Calculated properties

1. Pb3GeO4 (Cm): rev-vdW-DF2 average Pb-site bond length (4 nearest neighbors) 2.339 Å
2. Cd3Pb2Se4Te (Cm): DFT (PBE) average Pb-site bond length (4 nearest neighbors) 3.032 Å
3. PbGeSi2O8 (C2): DFT (r2SCAN) average Pb-site bond length (4 nearest neighbors) 2.063 Å
4. PbSi2 (Cm): DFT (PBE) average Pb-site bond length (4 nearest neighbors) 2.803 Å